First-principles data

Compound & Case & Functional & Remark & Result \\
\hline
amorphous In-Ga-Zn oxide (In:Ga:Zn = 1:3:6) & Zn atom (neighbours O at 1.91, 1.96 and 2.02 Å; H at 1.67 Å; nearest metal Zn at 2.88 Å; 1.67 Å from the defect) at an O vacancy with one H 2.4 Å away (charge -1; as H on metal; the missing O was bonded to 2 In, 1 Ga and 1 Zn; the metals nearest to the vacant site are In at 1.7 Å, Ga at 1.9 Å, Zn at 2.3 Å, In at 2.6 Å and Zn at 3.4 Å) & r²SCAN ΔSCF & not checked against measurements; a learned potential made the glass; it may ionize in a larger cell; metals trap two of the electrons, and in HSE06 such forms are almost never as stable as charge +1; without the cell's charged background, about 0.2 eV higher per unit of positive charge & core-level Zn 2p binding-energy shift (relative to its element's mean in the defect-free film) -0.18 eV \\
low-density a-InGaZnO₄ (ρ = 5.24 g/cm³) & Zn atom (neighbours O at 1.99, 2.00 and 2.03 Å; H at 1.73 Å; nearest metal Zn at 2.73 Å; 1.73 Å from the defect) at an O vacancy with one H 2.3 Å away (charge +1; as H on metal; the missing O was bonded to 1 In, 1 Ga and 1 Zn; the metals nearest to the vacant site are In at 2.1 Å, Zn at 2.4 Å, Ga at 3.3 Å, In at 3.5 Å and Zn at 3.7 Å) & HSE06 ΔSCF on r²SCAN geometries & not checked against measurements; a learned potential made the glass; includes a lasting rearrangement of the glass; without the cell's charged background, about 0.2 eV higher per unit of positive charge & core-level Zn 2p binding-energy shift (relative to its element's mean in the defect-free film) 0.30 eV \\
amorphous SiO2 on amorphous InGaZnO4 & Zn atom (bonded to 4 O at 1.92 to 2.19 Å; 3.3 Å from the defect's centre; 6.2 Å into the amorphous InGaZnO4 from the interface) at an O vacancy with added 2 H (charge +4; 6.0 Å into the amorphous InGaZnO4 from the interface) in a stack & PBEsol ΔSCF on HSE06 geometries & atoms' shifts narrowly missed their lab check; one small model of the interface; includes a wider rearrangement of the stack; an unsure alignment; the passivant doesn't stay bonded at the defect & core-level Zn 2p binding-energy shift (relative to the mean line inside the amorphous InGaZnO4 without the defect) 0.54 eV; initial-state part of the Zn 2p shift (relative to the mean line inside the amorphous InGaZnO4 without the defect) 0.71 eV; final-state (screening) part of the Zn 2p shift (relative to the mean line inside the amorphous InGaZnO4 without the defect) -0.17 eV \\
non-crystalline Ga-Zn oxide of metal composition Ga:Zn = 1:2 & Zn atom (neighbours O at 1.92, 1.96 and 2.31 Å; H at 1.62 Å; nearest metal Zn at 2.92 Å; 1.62 Å from the defect) at an O vacancy holding one H (charge -1; as H on metal; the missing O was bonded to 4 Zn; nearest metals Zn at 1.8 Å, Zn at 1.8 Å, Zn at 2.0 Å, Zn at 2.2 Å and Ga at 3.1 Å) & LAK ΔSCF on r²SCAN geometries & not checked against measurements; a learned potential made the glass; it may ionize in a larger cell; metals trap two of the electrons, and in HSE06 such forms are almost never as stable as charge +1; without the cell's charged background, about 0.2 eV higher per unit of positive charge & core-level Zn 2p binding-energy shift (relative to its element's mean in the defect-free film) 0.17 eV \\
non-crystalline In-Zn oxide of metal composition In:Zn = 1:2 & Zn atom (neighbours O at 1.91, 1.95, 1.96 and 2.07 Å; nearest metal Zn at 2.78 Å), defect-free, quenched sample 4 & r²SCAN ΔSCF & not checked against measurements; a learned potential made the glass & core-level Zn 2p binding-energy shift (relative to its element's mean in the defect-free film) -0.06 eV \\
non-crystalline Ga-Zn oxide of metal composition Ga:Zn = 1:1 & Zn atom (neighbours O at 1.91, 1.92, 2.11 and 2.11 Å; nearest metal Ga at 2.77 Å), defect-free, quenched sample 4 & HSE06 ΔSCF on r²SCAN geometries & not checked against measurements; a learned potential made the glass & core-level Zn 2p binding-energy shift (relative to its element's mean in the defect-free film) 1.11 eV \\